Computed values

Zr6FeAl2 [P-62m] | LDA | DOS within ~0.4 eV of EF 1.055 states/eV per atom